First-principles data

Within DFT-PBE, NbTi3O8 (niobium titanium oxide) (C2/m) (remark: doubtful: it includes the strain energy of another functional's geometry) is found to have an E_f of -2.88 eV atom⁻¹.